DFT results

When W₂Si (I4/mcm) is calculated with DFT-r2SCAN, the EFG Vzz (W) is -15.0 ×10²¹ V/m², the tungsten electric field gradient (EFG) asymmetry parameter is 0.95, the EFG Vzz (Si) is 3.21 ×10²¹ V/m² and the silicon electric field gradient (EFG) asymmetry parameter is 0.00. We ran DFT-r2SCAN on Zr2Ti4C3S3 (C2/c) and found that its EFG Vzz (Zr) is -1.24 ×10²¹ V/m², its zirconium electric field gradient (EFG) asymmetry parameter is 0.36, its absolute value of eQV_zz/h at the zirconium nucleus is 5.26 MHz and its highest-frequency Zr NQR line is 1.54 MHz. We ran DFT-r2SCAN on EuPdIn₂ (Cmcm) and found that its EFG Vzz (Eu) is 9.47 ×10²¹ V/m², its europium electric field gradient (EFG) asymmetry parameter is 0.40, its absolute value of eQV_zz/h at the europium nucleus is 207 MHz, its highest-frequency Eu NQR line is 60.2 MHz, its EFG Vzz (Pd) is 7.93 ×10²¹ V/m² and its palladium electric field gradient (EFG) asymmetry parameter is 0.39. We ran DFT-r2SCAN on BaRu(BO₃)₂ (R-3) and found that its EFG Vzz (O) is 8.05 ×10²¹ V/m², its oxygen electric field gradient (EFG) asymmetry parameter is 0.67, its absolute value of eQV_zz/h at the oxygen nucleus is 4.98 MHz and its highest-frequency O NQR line is 1.39 MHz.